Calculated properties

According to HSE06 hybrid DFT, the Ir5 Mo1 V4 (101) surface (#123) (thickness t = 10.8 Å) has a work function Φ of 4.40 eV. According to r2SCAN+rVV10, the (11-20) surface of FrPbCO3F (P-6m2) (5.4 Å film) has a surface formation energy of 0.28 J/m^2.